Computed values

Crystal  Symmetry  Case  Functional  Volume [Å³/atom]
Cu4TiTe4  I-42m  +1.5% uniaxial strain along [110]  DFT (LDA)  22.9